(2/3 CN + 1/3 P)/3C-SiC(111) (C face, ε = −2.5%) was studied in DFT (PBEsol) (remark: counted from the hydrogen-terminated face), where its Δ(surface stress) equals -4.91 N/m.
Within our DFT code (LDA), (111)-oriented silicon with 66.7% N and 33.3% Br surface coverage at −2% strain (remark: counted from the hydrogen-terminated face) is found to have a Δ(surface stress) of 3.68 N/m.
an equimolar monolayer of CN, fluorine and iodine on the silicon (111) surface under a strain of −1% was studied in DFT (PBEsol) (remark: counted from the hydrogen-terminated face), where its Δ(surface stress) equals -0.311 N/m.
⅔ P + ⅓ Cl on Ge(111) at +1.2% strain was studied in our DFT code (LDA) (remark: counted from the hydrogen-terminated face), where its Δ(surface stress) equals 2.26 N/m.
Within VASP (PBE), CN adsorbed on the C-terminated 3C-SiC(111) surface at a strain of +1% (remark: counted from the hydrogen-terminated face) is found to have a Δ(surface stress) of -2.64 N/m.